| Crystal | Symmetry | Theory | Formation enthalpy [eV atom⁻¹] |
|---|---|---|---|
| CuZnInSe3 | Cm | r²SCAN | -0.62 |